Calculated properties

ordered Cd0.5Zn0.5O in No. 156 was studied in RPBE, where its relative total energy (P4/mmm phase taken as zero) equals -73.24 meV/atom.
When unstrained NiFe (tetrataenite, P4/mmm) is measured, a = 2.533, c = 3.582 Å (X-ray diffraction) and the density is 8.28 g/cm³. tetrataenite (NiFe) (+0.5% uniaxial strain parallel to [100]) was studied in DFT (PBEsol), where its lattice parameter c equals 3.524 Å, its calculated density equals 8.820 g/cc, its avg. NN distance r_NN equals 2.468 Å, its minimum distance from Ni to its nearest neighbors equals 2.468 Å and its maximum distance from Ni to its first-shell neighbors equals 2.483 Å.
Ba2ZrTiO6 in No. 99 (-2.4% isotropic strain within the (001) plane) was studied in DFT (PBE), where its elastic strain energy equals 12.02 meV/atom and its average in-plane stress (tensile positive) equals -5.274 GPa.
NbZrS2Te2 in No. 187 was studied in DFT-LDA, where its E_form equals -0.93 eV/atom.